DFT results

compound & space group & case & method & remark & result \\
\hline
Sr4SbTe3 & Pm-3m & Bi substituting for Sb, 1 in 4 & BEEF-vdW & - & N(E) within ~0.4 eV of E_F 0.557 states/eV per atom \\
Fe4Mn2Ni3Pt3 & P4mm & Cu at the Ni position (CuNi) (site 3 of 3), Cu doping level: 8.33% & DFT-PBEsol & doubtful: differences from other cells or methods may come from unequal k-meshes, smearings or other settings & net spin magnetisation per cell 82.66 Bohr magnetons; maximum local spin moment 3.333 Bohr magnetons \\
Co3Ir2 & I4/mmm & Fe at the Ir position (FeIr), 1 of 10 replaced & DFT-PBEsol & - & cell parameter a 2.616 Å; c 17.33 Å; mean distance between the dopant and its 12 nearest neighbours 2.599 Å; lattice volume change on a per-atom basis -1.176 % \\
Zr3RuRh2 & P4/mmm & Pd substituting for Ru, 1 in 4 & DFT-r2SCAN & - & ΔE_sub 0.39 eV \\